When the etch step (*N)(*O)2Si(NH2) + HF(g) + NH3(g) → (*N)(*O)2SiF + NH3(g) + NH3(g) (HF replacing NH2, with NH3 as the proton's relay) on amorphous Si2N2O with 1.7 NH2, 3.4 OH and 3.4 NH per nm² (at the Si that starts bonded to O at 1.63, O at 1.64, N at 1.71 and N at 1.72 Å, whose 1.71 Å bond breaks, 1.18 nm² cell) is calculated with rev-vdW-DF2//r2SCAN+rVV10 (remark: r2SCAN+rVV10 missed its lab check on barriers; a higher saddle may lie on the way; its edge-sharing tetrahedra may be unusually reactive; one patch of a glass that a learned potential made; one site of one small amorphous model; the saddle covers only a later part of the step; the saddle covers only part of the step; the saddle may be that of another motion; the surface is metastable, as it has a lower form), the reverse barrier height measured from the adsorbed product state is 0.86 eV.
When indium substituting for gallium paired with magnesium substituting for gallium (In(Ga)–Mg(Ga)) in wurtzite GaN (charge 0, spin 1/2, about C1 symmetry, nucleus: Ga with 4 N at 1.92 to 1.95 Å, 5.05 Å from the atom with the most spin) is calculated with PBEsol on HSE06 geometries (remark: may not be the lowest state of this charge; the cell is far too small for this state; not a gapped ground state in this method; sensitive to the k-mesh; the isotropic part lacks core polarization), the ⁶⁹Ga isotropic hyperfine coupling is -16.2 MHz and the ⁶⁹Ga anisotropic hyperfine parameter b (A∥ = a + 2b) is 1.20 MHz.
When an ordered monolayer of the phosphonic acid C6H7O3P (R-PO(OH)2 → RPO3H* + ½ H2, R = phenyl) on bare Mo2N(001) in its β phase (3.69 molecules/nm², 2 per cell) is calculated with optB88-vdW on rev-vdW-DF2 geometries (remark: this kind of calculation missed its lab check; r2SCAN+rVV10's magnetism here may be an artefact; such changes were mostly too negative; noisy by about 0.05 eV; protons moved, so the layer isn't quite the equation's product), the change in work function after coating (Δφ) is -1.30 eV.
When iron in an interstitial position (Fe(i)) in monoclinic HfO2 (q = +2, S = 2/2, n_def = 1×10²⁰ cm⁻³, without phonon–carrier scattering, orientational average) is calculated with r2SCAN + T-matrix and Boltzmann transport (remark: this method missed its lab check on dopants that give free carriers; the defect's scattering is probably a little low; leaves out scattering by the defect's spin or reorientation; the host's anharmonic force constants fit less well than usual), the phonon thermal conductivity at 300 K with mean free paths limited to 20 nm by boundary scattering is 4.70 W/mK, the phonon thermal conductivity at 300 K with mean free paths limited to 100 nm by boundary scattering is 7.08 W/mK and the phonon thermal conductivity at 300 K with mean free paths limited to 1000 nm by boundary scattering is 9.78 W/mK.
When the band of the Al-N stretch of NH2 bonded to Al and Hf (2 modes per cell) at the reacting site after the step N-H* + N-Hf(NH2)3* → (N)2Hf(NH2)2* + NH3 (earlier: HfCl4 binds at N-H and loses Cl as HCl, then NH3 replaces the grafted group's Cl with NH2, releasing HCl (three times)) on AlN(10-10) with all Al on-top sites singly occupied by NH2 and all N on-top sites by H (supercell cross-section 0.9 nm²) is calculated with r2SCAN+rVV10 (remark: the product may have lower forms), the mean harmonic wavenumber weighted by IR intensity is 630 cm-1.
When the Pd_Al point defect in the uppermost plane of the Al-terminated (110) facet of γ-TiAl (reference cell for Miller indices: 4 atoms) is calculated with rev-vdW-DF2 (remark: this method missed its lab check on pure metals), the substitutional energy of Pd at the Al site (μ_Pd and μ_Al from the pure solids) is -0.50 eV and the seg. energy (ref. like site at depth 5.5 Å, negative favors this site) is -0.14 eV.
When SiH3Cl on Ni/Si-terminated NiSi(111) with preadsorbed Cp (1.9 nm⁻²) (cell cross-section 1.54 nm^2) is calculated with optB88-vdW//rev-vdW-DF2 (remark: the same calculation in rev-vdW-DF2 missed its lab check on clean surfaces; an adsorbed state may be short-lived; the clean surface's cell may differ in width; it binds differently on the clean surface), the change in adsorption energy relative to the clean surface (positive = weaker binding) is -0.04 eV.
When (Ca, Zr) co-doped layered hexagonal GaN with 8.33% Ca and 8.33% Zr on the cation sites, layers held flat (wz (0001) in-plane lattice, ε_∥ = 0%, 1 SQS, Ga40Ca4Zr4N48) is calculated with GGA-PBEsol (remark: not checked against measurements), the unit-cell edge length a is 3.269 angstrom and the c-axis length is 5.008 angstrom.
When tin substituting for carbon (Sn(C)) in Ti3SiC2 (P63/mmc) is calculated with PBEsol on r2SCAN geometries (remark: not checked against measurements), the solution energy of Sn relative to bulk Sn and diamond is 7.13 eV.
We ran DFT-LDA on an α-In2Se3-type monolayer of Al2Te3 (relaxed from a polar start, fourfold metal below and sixfold above) (remark: not checked against measurements) and found that its valence band edge E_v relative to the vacuum above the top surface is -5.698 eV and its conduction-band minimum (CBM) measured from the upper-surface vacuum level is -4.897 eV.
When a Ga atom (bonded to 5 O; 3.28 Å from the defect) at an O vacancy with one H 2.8 Å away (charge -1; as H on metal; the missing O was bonded to 3 Ga; the metals nearest to the vacant site are Ga at 1.5 Å, Ga at 1.7 Å, Ga at 2.2 Å, Ga at 3.2 Å and Ga at 3.3 Å) in a-In-Ga-O (cation ratio In:Ga = 1:5) is calculated with r2SCAN meta-GGA (remark: such values missed their lab check; a learned potential made the glass; metals trap two of the electrons, and in HSE06 such forms are almost never as stable as charge +1), the quadrupole interaction constant C_Q of the ⁷¹Ga nucleus is -15.5 MHz and the asymmetry parameter of the nuclear quadrupole interaction is 0.34.
We ran r2SCAN with semicore states on an In atom (bonded to 5 O at 2.04 to 2.18 Å) in amorphous In-Zn oxide (In:Zn = 2:1) (defect-free, quenched sample 4) (remark: such values missed their lab check, which had only other elements; a learned potential made the glass) and found that its ¹¹⁵In NMR quadrupolar coupling parameter C_Q is 311 MHz.